Formula, Symmetry, Method, "Calculated minimum direct gap minus fundamental gap from G0W0, excluding exciton binding [eV]"
ZnIn2SnO6, Ibca, G₀W₀@r2SCAN, 0.00
orthorhombic perovskite LaInO3, -, G₀W₀@r2SCAN, 0.00